Simulation summary

With hybrid DFT (HSE06), we obtain for tetragonal (P42/nmc) ZrO2 co-doped with 6.25 at.% Ca and 12.5 at.% Ta (cation basis) (fully relaxed, single Zr26Ta4Ca2O64 SQS) (remark: not checked against measurements; the tetragonal cell is distorted, and is tetragonal only on average; the cell is held, and may deform if free) an orientationally averaged ε∞ of 4.61.
Calculations on polar orthorhombic (Pca21) ZrO2 with Tb on 12.5% of the cation sites and compensating vacancies on 3.12% of the O sites (fully relaxed, single Zr28Tb4O62 SQS) with DFT (LDA) (remark: not checked against measurements; a more distorted form of the stress-free polar phase is lower) yield an orientationally averaged ε∞ of 5.30.
With DFT (r2SCAN), we obtain for polar orthorhombic (Pca21) HfO2 with Y on 3.12% of the cation sites and H on 1.56% of the anion sites (stress-free, one quasi-random Hf31YO63H cell) (remark: not checked against measurements) an orientationally averaged ε∞ of 4.69.
Calculations on (Sc, V) co-doped monoclinic HfO2 (P21/c) with 6.25% Sc and 6.25% V on the cation sites (fully relaxed, single Hf28Sc2V2O64 SQS) with hybrid DFT (HSE06) (remark: not checked against measurements) yield an orientationally averaged ε∞ of 4.40.
Calculations on tetragonal (P42/nmc) Hf0.5Zr0.5O2 co-doped with 3.12 at.% Ca and 3.12 at.% W (cation basis) (fully relaxed, single Hf15Zr15CaWO64 SQS) with DFT (LDA) (remark: not checked against measurements) yield an orientationally averaged ε∞ of 5.41.
Calculations on Gd,Ge-codoped polar orthorhombic (Pca2_1) Hf0.5Zr0.5O2 with Gd on 6.25% and Ge on 3.12% of the cation sites and compensating vacancies on 1.56% of the O sites (fully relaxed, single Zr15Hf14Gd2GeO63 SQS) with DFT (LDA) (remark: not checked against measurements) yield an orientationally averaged ε∞ of 5.25.
Calculations on polar orthorhombic (Pca21) HfO2 with La on 12.5% of the cation sites and Mo on 6.25% of the cation sites (fully relaxed, single Hf26La4Mo2O64 SQS) with hybrid DFT (HSE06) (remark: not checked against measurements) yield an orientationally averaged ε∞ of 4.48.
With hybrid DFT (HSE06), we obtain for monoclinic (P21/c) Hf0.75Zr0.25O2 with Si on 6.25% of the cation sites (stress-free, one quasi-random Hf23Zr7Si2O64 cell) (remark: not checked against measurements) an orientationally averaged ε∞ of 4.25.